First-principles data

Hg3RbCl7 (C2/m) / r2SCAN+rVV10 / mean Bader charge (Rb): 0.88 e / mean Bader charge (Hg): 0.91 e / mean Bader charge (Cl): -0.51 e
Sc3Si5 (Fdd2) / r²SCAN / mean Bader charge (Sc): 1.49 e / mean Bader charge (Si): -0.89 e
C17H18O3S (P-1) / r2SCAN+rVV10 / mean Bader charge (C): 0.04 e / mean Bader charge (H): 0.10 e / mean Bader charge (O): -1.22 e / mean Bader charge (S): 1.32 e
G-phase Fe16Nb6Si7 (Fm-3m) / r²SCAN / mean Bader charge (Nb): 0.97 e / mean Bader charge (Fe): -0.18 e / mean Bader charge (Si): -0.43 e
IrNi5Co2 (Immm) / r²SCAN / mean Bader charge (Co): 0.22 e / mean Bader charge (Ni): 0.02 e / mean Bader charge (Ir): -0.52 e
AlSc3Na4S8 (R-3m) / r²SCAN / mean Bader charge (Na): 0.86 e / mean Bader charge (Sc): 1.89 e / mean Bader charge (Al): 2.35 e / mean Bader charge (S): -1.43 e
Ni4HfSc2Ge4 (Immm) / r²SCAN / mean Bader charge (Sc): 1.57 e / mean Bader charge (Hf): 1.63 e / mean Bader charge (Ni): -0.40 e / mean Bader charge (Ge): -0.80 e
RuTiZr (P4/nmm) / r²SCAN / mean Bader charge (Zr): 0.86 e / mean Bader charge (Ti): 0.96 e / mean Bader charge (Ru): -1.74 e
Nb2Ni3Ga (Fmmm) / r²SCAN / mean Bader charge (Nb): 0.97 e / mean Bader charge (Ni): -0.57 e / mean Bader charge (Ga): -0.23 e
Ga2BeS4 (I-4) / r²SCAN / mean Bader charge (Be): 1.68 e / mean Bader charge (Ga): 1.32 e / mean Bader charge (S): -1.08 e
ZnCa4Sr (P4/mmm) / r²SCAN / mean Bader charge (Sr): 0.78 e / mean Bader charge (Ca): 0.31 e / mean Bader charge (Zn): -2.01 e
Rh3Nb2Ca (P4/mmm) / r²SCAN / mean Bader charge (Ca): 1.29 e / mean Bader charge (Nb): 1.28 e / mean Bader charge (Rh): -1.28 e
Zr2Ir3Ge (R-3m) / r²SCAN / mean Bader charge (Zr): 1.68 e / mean Bader charge (Ir): -1.21 e / mean Bader charge (Ge): 0.25 e
YRuIrP2 (I-4m2) / r²SCAN / mean Bader charge (Y): 1.75 e / mean Bader charge (Ru): -0.21 e / mean Bader charge (Ir): -0.69 e / mean Bader charge (P): -0.42 e
MnPbTlCl6 (P1) / r2SCAN+U+rVV10 / mean Bader charge (Tl): 0.79 e / mean Bader charge (Pb): 1.35 e / mean Bader charge (Mn): 1.60 e / mean Bader charge (Cl): -0.62 e
ZrCaAs2 (R3m) / r²SCAN / mean Bader charge (Ca): 1.41 e / mean Bader charge (Zr): 1.82 e / mean Bader charge (As): -1.62 e